DFT results

amorphous InGaZnO₄ (a-InGaZnO₄), O atom (neighbours Zn at 2.10 Å (which has 4 O), In at 2.11 Å (4 O), In at 2.28 Å (5 O), In at 2.42 Å (5 O); 2.45 Å from the defect) at an O vacancy (charge 0; the missing O was bonded to 3 In; nearest metals In at 1.7 Å, In at 1.8 Å, In at 2.1 Å, Zn at 3.1 Å and In at 3.2 Å), broadening of 1 eV, energy axis shifted so the ZnO peak matches experiment by r2SCAN with a full core hole (remark: such values missed their lab check; a learned potential made the glass) -> onset of the O K-edge absorption (where the cross-section reaches 0.25 Mb) 530.65 eV, centroid of the O K-edge absorption (over 528 to 548 eV) 537.88 eV, peak energy of the O K-edge absorption (1st of 2 peaks) 532.2 eV, peak energy of the O K-edge absorption (2nd of 2 peaks) 537.3 eV